DFT results

CH$_3$NH$_2$* → CH$_2$NH$_2$* + H* on η2-CuAl(001) (Al/Cu-terminated, axis convention b < c < a)
functional: harmonic transition-state theory on optB88-vdW//rev-vdW-DF2
remark: the same calculation in rev-vdW-DF2 missed its lab check on barriers
log10(k$_f$/s⁻¹) at 200 °C: -2.6
log10(k$_f$/s⁻¹) at 300 °C: -0.1
log10(k$_f$/s⁻¹) at 400 °C: 1.7
log10 k$_b$ (s⁻¹ per site, unit coverages) at 300 °C: -1.9
log₁₀ of the surface reaction probability per collision from the gas phase at 300 °C: -5.1

SiHI$_2$ on Si-precovered (13.4 nm⁻²) Ni-terminated δ-Ni$_2$Si(100), b<a<c, cell cross-section 1.05 nm^2
functional: optB88-vdW//rev-vdW-DF2
remark: the same calculation in rev-vdW-DF2 missed its lab check on clean surfaces; the surface itself rearranges; an adsorbed state may be short-lived
ΔΔE_ads vs. clean surface (positive = weaker binding): 1.04 eV